According to r²SCAN, a (111)-oriented ScAu surface (space group Pm-3m) (outermost layer Au, subsurface Sc and, on the other side, outermost layer Sc, subsurface Au) has a mean surface energy of 1.36 J/m² and a mean tensile surface stress averaged over directions of 1.5 N/m.
According to r²SCAN, a (001)-oriented ZnMnScS4 surface (space group Imma) (outermost layer Mn2S4, subsurface Zn and, on the other side, outermost layer Zn, subsurface 2 S) has a mean surface energy of 0.52 J/m² and a mean tensile surface stress averaged over directions of 1.0 N/m.
At the r²SCAN level, a (001)-oriented RuGa3 surface (space group P42/mnm) (outermost layer RuGa, subsurface Ga and, on the other side, outermost layer Ga, subsurface Ga) shows a mean surface energy of 1.68 J/m² and a mean tensile surface stress averaged over directions of 0.5 N/m.
According to r²SCAN, a (110)-oriented Sr6Al7O16 surface (space group I-43d) (outermost layer a half layer of O, subsurface Sr, AlO, SrO2, O, Al, Al2O4, Al, O, SrO2, AlO, Sr, 2 O, Sr2Al, 2 O, Sr, AlO, SrO2, O, Al, Al2O4, Al, O, SrO2, AlO, Sr, 2 O and Sr2Al and, on the other side, outermost layer a half layer of O, subsurface Sr2Al, 2 O, Sr, AlO, SrO2, O, Al, Al2O4, Al, O, SrO2, AlO, Sr, 2 O, Sr2Al, 2 O and Sr) has a mean surface energy of 1.18 J/m² and a mean tensile surface stress averaged over directions of 0.6 N/m.
According to r²SCAN, a (100)-oriented FeSi-type chromium monosilicide surface (outermost layer Cr, subsurface Si) has a mean surface energy of 1.93 J/m² and a mean tensile surface stress averaged over directions of 0.2 N/m.
According to r²SCAN, a (101)-oriented NdRh3Si2 surface (space group Imma) (outermost layer Rh, subsurface 2 Si and, on the other side, outermost layer 2 Si, subsurface NdRh2) has a mean surface energy of 1.82 J/m² and a mean tensile surface stress averaged over directions of 1.8 N/m.
According to r²SCAN, a (001)-oriented Nb4FeP surface (space group P4/mcc) (outermost layer FeP, subsurface 4 Nb and, on the other side, outermost layer 4 Nb, subsurface FeP) has a mean surface energy of 2.30 J/m² and a mean tensile surface stress averaged over directions of 2.1 N/m.
At the r²SCAN level, a (100)-oriented cubic strontium titanium oxide surface (space group Pm-3m) (outermost layer SrO, subsurface TiO2 and, on the other side, outermost layer TiO2, subsurface SrO) shows a mean surface energy of 1.25 J/m², a filled surface states above valence top of 0.98 eV, an empty surface states below conduction bottom of 0.26 eV and a mean tensile surface stress averaged over directions of 2.0 N/m.
According to r²SCAN, the (11-21) surface of URhIn (space group P-62m) (ending in half a plane of RhIn over U and, on the other side, ending in half a plane of RhIn over 2 Rh) has a mean surface energy of 1.22 J/m² and a mean tensile surface stress averaged over directions of 0.8 N/m.
According to r²SCAN, a (31-3)-oriented La2Ti3O9 surface (space group C2/m) (outermost layer a half layer of O, subsurface La2Ti3O3) has a mean surface energy of 1.10 J/m² and a mean tensile surface stress averaged over directions of 0.3 N/m.
According to r²SCAN, a (0001)-oriented Mo3N2 surface (space group R-3m) (outermost layer a half layer of N, subsurface Mo) has a mean surface energy of 2.72 J/m² and a mean tensile surface stress averaged over directions of -1.6 N/m.
According to r²SCAN, a (0001)-oriented MnCu4In surface (space group P63mc) (outermost layer 3 Cu, subsurface Mn and, on the other side, outermost layer In, subsurface Cu) has a mean surface energy of 1.53 J/m² and a mean tensile surface stress averaged over directions of 1.8 N/m.
According to r²SCAN, a (20-1)-oriented Y2RhGa3 surface (space group Cm) (outermost layer Y, subsurface Ga) has a mean surface energy of 1.01 J/m² and a mean tensile surface stress averaged over directions of 1.1 N/m.
According to r²SCAN, a (101)-oriented LaScSi surface (space group I4/mmm) (outermost layer Sc, subsurface La and, on the other side, outermost layer La, subsurface Si) has a mean surface energy of 1.28 J/m² and a mean tensile surface stress averaged over directions of 1.3 N/m.
At the r²SCAN level, the (001) surface of Sr4AgZn3 (space group Pmm2) (ending in Sr over Zn and Ag and, on the other side, ending in Sr over Zn, Zn, Sr, Sr and Ag) shows a mean surface energy of 0.38 J/m² and a mean tensile surface stress averaged over directions of 0.5 N/m.
At the r²SCAN level, a (110)-oriented Ba3Bi4O12 surface (space group Im-3m) (outermost layer a half layer of O, subsurface O and, on the other side, outermost layer a half layer of O, subsurface BaBi2O2) shows a mean surface energy of 1.02 J/m² and a mean tensile surface stress averaged over directions of 0.5 N/m.
According to r²SCAN, a (001)-oriented ordered Ga0.125Al0.875N surface (space group Cm) (outermost layer GaAlN2, subsurface Al2N2 and, on the other side, outermost layer Al2N2, subsurface Al2N2 and Al2N2) has a mean surface energy of 2.29 J/m², a filled surface states above valence top of 0.38 eV, an empty surface states below conduction bottom of 1.08 eV and a mean tensile surface stress averaged over directions of -1.8 N/m.
According to r²SCAN, the (001) surface of Sr2Pt2In (space group C2/c) (ending in In over Sr and, on the other side, ending in Sr over 2 Pt) has a mean surface energy of 0.93 J/m² and a mean tensile surface stress averaged over directions of 1.1 N/m.
According to r2SCAN+rVV10, a (110)-oriented ordered BaTe0.5Se2.5 surface (space group Cm) (outermost layer Se, subsurface BaSe2 and, on the other side, outermost layer BaSe2, subsurface Te) has a mean surface energy of 0.50 J/m² and a mean tensile surface stress averaged over directions of 0.7 N/m.
At the r²SCAN level, a (001)-oriented cryolite-type trisodium hexahydroaluminate surface (outermost layer H, subsurface 2 Na and, on the other side, outermost layer H, subsurface H and NaAl) shows a mean surface energy of 0.42 J/m², a filled surface states above valence top of 0.28 eV and a mean tensile surface stress averaged over directions of 0.3 N/m.
At the r²SCAN level, a (10-11)-oriented Y9In3N2 surface (space group P-3m1) (outermost layer Y3In3, subsurface Y6N2 and, on the other side, outermost layer Y6N2, subsurface Y3In3) shows a mean surface energy of 1.07 J/m² and a mean tensile surface stress averaged over directions of 1.6 N/m.
According to r2SCAN+U+rVV10, a (20-1)-oriented monoclinic CoC2O4·2H2O surface (outermost layer 2 H, subsurface O and CoC2O4) has a mean surface energy of 0.44 J/m² and a mean tensile surface stress averaged over directions of 0.4 N/m.
At the r²SCAN level, a (001)-oriented ordered Sn0.25Ge0.5Si0.25 surface (space group I-42d) (outermost layer 2 Ge, subsurface SnSi and, on the other side, outermost layer SnSi, subsurface 2 Ge) shows a mean surface energy of 1.00 J/m², an empty surface states below conduction bottom of 0.77 eV and a mean tensile surface stress averaged over directions of 0.9 N/m.
At the r²SCAN level, a (010)-oriented NbW4Mo3 surface (space group Pmmm) (outermost layer NbW2Mo, subsurface W2Mo2 and, on the other side, outermost layer W2Mo2, subsurface NbW2Mo) shows a mean surface energy of 3.19 J/m² and a mean tensile surface stress averaged over directions of 3.7 N/m.
According to r2SCAN+rVV10, the (001) surface of SrSbAs (space group P21/m) (ending in Sb over Sb and, on the other side, ending in Sr over As) has a mean surface energy of 0.91 J/m² and a mean tensile surface stress averaged over directions of -0.5 N/m.
According to r²SCAN, a (100)-oriented Ca3Au2Ga4 surface (space group C2/m) (outermost layer Ca, subsurface Ga and, on the other side, outermost layer Au, subsurface Ga) has a mean surface energy of 0.92 J/m² and a mean tensile surface stress averaged over directions of 0.3 N/m.
At the r2SCAN+rVV10 level, a (0001)-oriented CdAlSbTe surface (space group R3m) (outermost layer a half layer of Cd, subsurface Sb and, on the other side, outermost layer a half layer of Cd, subsurface Te) shows a mean surface energy of 0.81 J/m² and a mean tensile surface stress averaged over directions of 0.6 N/m.
At the r²SCAN level, the (111) surface of Sc6Sn2O (space group Fm-3m) (ending in O over Sc3Sn and, on the other side, ending in Sc3Sn over Sc3Sn) shows a mean surface energy of 1.00 J/m² and a mean tensile surface stress averaged over directions of 0.4 N/m.
According to r²SCAN, a (20-1)-oriented LiMo2SbO8 surface (space group C2/c) (outermost layer O, subsurface a half layer of Sb and 2 O) has a mean surface energy of 0.39 J/m² and a mean tensile surface stress averaged over directions of -1.1 N/m.
At the r²SCAN level, a (0001)-oriented Ru2Pt3 surface (space group R-3m) (outermost layer Pt, subsurface Pt and Ru and, on the other side, outermost layer Pt, subsurface Ru) shows a mean surface energy of 1.32 J/m² and a mean tensile surface stress averaged over directions of 4.5 N/m.
According to r2SCAN+U, a (001)-oriented magnesium ferrite surface (space group Cmcm) (outermost layer MgO, subsurface O and, on the other side, outermost layer O, subsurface Fe) has a mean surface energy of 1.25 J/m², a filled surface states above valence top of 0.58 eV and a mean tensile surface stress averaged over directions of -2.1 N/m.
According to r²SCAN, a (001)-oriented W3MnB4 surface (space group Pmm2) (outermost layer B, subsurface W and, on the other side, outermost layer B, subsurface W, W, B, B and Mn) has a mean surface energy of 2.59 J/m² and a mean tensile surface stress averaged over directions of 4.2 N/m.